DFT results

crystal, system, method, remark, oxygen-17 quadrupolar coupling C_Q [MHz], asymmetry parameter η of the electric field gradient tensor
amorphous InGaZnO₄ generated with a cooling rate of 270 K/ps, "O atom (bonded to 2 Ga and 2 Zn at 1.85 to 2.08 Å), defect-free, melt-quenched sample 8", DFT-r2SCAN, such values missed their lab check; a learned potential made the glass, -2.94, 0.65